Within r2SCAN, MnSrLi3N3 [R-3] is found to have a G of 64.7 GPa, a Young's modulus E of 155 GPa, a Poisson ratio of 0.20, a ρ of 3.67 g/cc, a bulk modulus under hydrostatic loading of 86.4 GPa and a universal anisotropic index of 0.02.